Calculated properties

PET-OMAD-S (machine-learned potential) run on orthorhombic MoTi3 (space group Cmcm) finished: ΔEf = -0.03 eV per atom
AK13 run on Cd2SnGeN4 (space group I-4) finished: me* = 0.12 mₑ